First-principles data

With PBEsol0, we obtain for YScInN3 (Imm2, orthorhombic) a calculated VBM–CBM gap of 2.9 eV.